{"formula": "nickel aluminum germanide (Ni6AlGe)", "sg": "P4/mmm, no. 123", "case": "(113) surface plane", "xc": "DFT (r2SCAN)", "WF [eV]": 4.7}
{"formula": "sodium yttrium bromide (Na3YBr6)", "sg": "P21/c, no. 14", "xc": "r2SCAN+rVV10", "net magnetic moment μ [Bohr magnetons per atom]": 0.0}